Q: What does DFT-LDA give for monoclinic Ga2Al2TeSe5 (Cm)?
A: The GaAlSe3–GaAlTe3 mixing energy (Cmc21 endmembers as reference) is 18.11 meV per atom and the orientationally averaged effective hole mass (harmonic average) is 0.394 m₀.